Simulation summary

a Ga1 Zn1 Zr4(1 0 1) slab (P4/mcc, No. 124) (thickness t = 8.2 Å) was studied in hybrid DFT (HSE06) (remark: doubtful: it includes the strain energy of another functional's geometry), where its surface formation energy equals 1.7 J/m². Within DFT (r2SCAN), Cd6 S5 Se1 (C222, No. 21) is found to have a cell length a of 5.923 Å, a lattice parameter b of 17.74 Å and a unit-cell edge length c of 5.922 Å. Within MS-PBEl, the (110) surface of WMo2Cr (P4/mmm) (8.7 Å film) is found to have a near-Fermi-level density of states (DOS, window half-width ≈ 0.2 eV) of 0.899 states/eV per atom. Within hybrid DFT (HSE06), a neutral missing N atom (VN) in Al2 Hf6 N1 (Fm-3m, No. 225) (pure-element reservoirs, 36-atom supercell) (remark: doubtful: it includes the strain energy of another functional's geometry) is found to have a formation energy E_f of 3.3 eV.